Crystal  Space group  Case  Method  Remark  Surface energy γ [J/m2]
Ca3FeN3  Cmcm  (001) surface, 7.4 Å film  PET-OMat-S (machine-learned potential)  -  0.70
NaGeP (11-20)  P63mc  d_slab = 9.0 Å  PET-OMAD-S (machine-learned potential)  -  0.75
Sr2ZnPAs (1 0 0)  Cmc21  d_slab = 6.3 Å  GAM  doubtful: it includes the strain energy of another functional's geometry  0.73
Ca5Au4Ge (1 1 0)  P4/mmm  d_slab = 10.0 Å  PET-OMAD-S (machine-learned potential)  -  0.60
Pd4Au2Cu5 (1 0 0)  C2/m  d_slab = 6.4 Å  EAM (force field)  -  1.69
TaMo2  P4/mmm  (110) surface, 9.0 Å film  r2SCAN+SOC  -  2.98
stannite Cu2HgSiTe4 (1 0 0)  -  d_slab = 9.1 Å  DFT-LDA  doubtful: it includes the strain energy of another functional's geometry  0.91
Mg4Au5Al (1 0 1)  P4/mmm  d_slab = 12.7 Å  HSE06 hybrid DFT  doubtful: it includes the strain energy of another functional's geometry  1.11
WCo3 (1 0 0)  I4/mmm  d_slab = 8.9 Å  MACE-MPA-0 (machine-learned potential)  -  3.03
Ni2Cu13 (0 1 0)  P-1  d_slab = 10.7 Å  PET-OMat-S (machine-learned potential)  -  1.78
LiLuS2 (0 0 1)  I41/amd  d_slab = 8.1 Å  N12  doubtful: it includes the strain energy of another functional's geometry  0.52
InSnSb  P3m1  (11-20) surface, 10.7 Å film  DFT-LDA  doubtful: it includes the strain energy of another functional's geometry  0.53
BaMgAuZn (11-20)  R3m  d_slab = 7.0 Å  mBEEF  doubtful: it includes the strain energy of another functional's geometry  0.65
Mg2SiO4 (0 0 1)  Fddd  d_slab = 13.5 Å  HSE06 hybrid DFT  -  1.17
LaRh2Zn5 (0 1 0)  Immm  d_slab = 7.5 Å  HSE06 hybrid DFT  doubtful: it includes the strain energy of another functional's geometry  1.02
TiNbMoAl  P4mm  (110) surface, 4.6 Å film  HSE06 hybrid DFT  doubtful: it includes the strain energy of another functional's geometry  2.34